DFT results

Within r2SCAN+rVV10, a vacuum-separated HfO2 (110) slab containing 6 cation planes and constructed from the tetragonal structure (space group P42/nmc) (indexed on a 3.6 × 3.6 × 5.2 Å cell, at +1.5% biaxial strain, bare, held to its symmetry) (remark: not checked against measurements; keeps its phase only while its symmetry is held) is found to have an average bond length d_avg in cation layer 1 from the surface (mean of both sides of the slab) of 2.084 Å, an average bond length d_avg in cation layer 2 from the surface (mean of both sides of the slab) of 2.143 Å and an average bond length d_avg in cation layer 3 from the surface (mean of both sides of the slab) of 2.139 Å.

a free-standing (100) film of 6 cation layers cut from θ (C2/m) Al2O3 (indexed on a 11.8 × 2.9 × 5.6 Å cell, 2×1 cell, with 1 NH3 taken up on each face per 33 Å² cell) was studied in r2SCAN+rVV10 (remark: not checked against measurements), where its average bond length d_avg in cation layer 1 from the surface (mean of both sides of the slab) equals 1.855 Å, its average bond length d_avg in cation layer 2 from the surface (mean of both sides of the slab) equals 1.849 Å and its average bond length d_avg in cation layer 3 from the surface (mean of both sides of the slab) equals 1.850 Å.

a freestanding ZrO2 membrane with (100) faces and 6 cation layers, derived from the polar oIII polymorph (Pca2_1) (polar axis c, with 1 × (O replaced by NH) on each face per 26 Å² cell) was studied in r2SCAN+rVV10 (remark: not checked against measurements), where its average bond length d_avg in cation layer 1 from the surface (mean of both sides of the slab) equals 2.073 Å, its average bond length d_avg in cation layer 2 from the surface (mean of both sides of the slab) equals 2.122 Å and its average bond length d_avg in cation layer 3 from the surface (mean of both sides of the slab) equals 2.133 Å.

a free-standing (110) film of 16 cation layers cut from zinc blende (F-43m) AlN (indexed on a 4.4 × 4.4 × 4.4 Å cell, bare) was studied in r2SCAN+rVV10 (remark: not checked against measurements), where its average bond length d_avg in cation layer 1 from the surface (mean of both sides of the slab) equals 1.801 Å, its average bond length d_avg in cation layer 2 from the surface (mean of both sides of the slab) equals 1.885 Å, its average bond length d_avg in cation layer 3 from the surface (mean of both sides of the slab) equals 1.894 Å, its average bond length d_avg in cation layer 4 from the surface (mean of both sides of the slab) equals 1.889 Å, its average bond length d_avg in cation layer 5 from the surface (mean of both sides of the slab) equals 1.889 Å and its average bond length d_avg in cation layer 6 from the surface (mean of both sides of the slab) equals 1.889 Å.

a freestanding Hf0.5Zr0.5O2 membrane with (001) faces and 6 cation layers, derived from the polar oIII polymorph (Pca2_1) (polar axis c, Hf and Zr in alternate planes, with 2 HF taken up on each face per 26 Å² cell, faces named by its polarization as cut) was studied in r2SCAN+rVV10 (remark: not checked against measurements; the film left that phase as it relaxed, and what it became depends on the search), where its average bond length in cation layer 1 from the positive polar surface equals 2.106 Å, its average bond length in cation layer 2 from the positive polar surface equals 2.119 Å, its average bond length in cation layer 3 from the positive polar surface equals 2.117 Å, its average bond length in cation layer 4 from the positive polar surface equals 2.117 Å, its average bond length in cation layer 5 from the positive polar surface equals 2.119 Å and its average bond length in cation layer 6 from the positive polar surface equals 2.106 Å.

a freestanding rutile-type GeO2 (P42/mnm) nanosheet with (110) faces and a thickness of 4 cation layers (at -2% biaxial strain, bare) was studied in r2SCAN+rVV10 (remark: not checked against measurements), where its average bond length d_avg in cation layer 1 from the surface (mean of both sides of the slab) equals 1.850 Å and its average bond length d_avg in cation layer 2 from the surface (mean of both sides of the slab) equals 1.865 Å.

a free-standing (112) film of 6 cation layers cut from anatase (I41/amd) TiO2 (with 1 × (O replaced by 2 F) on each face per 29 Å² cell) was studied in r2SCAN+rVV10 (remark: not checked against measurements), where its average bond length d_avg in cation layer 1 from the surface (mean of both sides of the slab) equals 1.881 Å, its average bond length d_avg in cation layer 2 from the surface (mean of both sides of the slab) equals 1.940 Å and its average bond length d_avg in cation layer 3 from the surface (mean of both sides of the slab) equals 1.944 Å.

Within r2SCAN+rVV10, a free-standing (10-10) film of 3 cation layers cut from hexagonal (P-3m1) La2O3 (indexed on a 3.9 × 3.9 × 6.1 Å cell, bare) (remark: not checked against measurements) is found to have an average bond length d_avg in cation layer 1 from the surface (mean of both sides of the slab) of 2.380 Å and an average bond length d_avg in cation layer 2 from the surface (mean of both sides of the slab) of 2.442 Å.

a free-standing wurtzite (P6_3mc) ZnO(0001) slab with 4 cation layers (2×2 cell, with 1 × (O²⁻ added on the positive face and O²⁻ taken off on the negative face) per 36 Å² cell) was studied in r2SCAN+rVV10 (remark: not checked against measurements), where its average bond length in cation layer 1 from the positive polar surface equals 1.988 Å, its average bond length in cation layer 2 from the positive polar surface equals 1.978 Å, its average bond length in cation layer 3 from the positive polar surface equals 1.971 Å and its average bond length in cation layer 4 from the positive polar surface equals 1.899 Å.

a free-standing fluorite-type CeO2 (Fm-3m) nanosheet with (110) faces and 8 cation layers (with 2 × (O replaced by 2 F) on each face per 42 Å² cell) was studied in r2SCAN+rVV10 (remark: not checked against measurements), where its average bond length d_avg in cation layer 1 from the surface (mean of both sides of the slab) equals 2.236 Å, its average bond length d_avg in cation layer 2 from the surface (mean of both sides of the slab) equals 2.337 Å, its average bond length d_avg in cation layer 3 from the surface (mean of both sides of the slab) equals 2.351 Å and its average bond length d_avg in cation layer 4 from the surface (mean of both sides of the slab) equals 2.350 Å.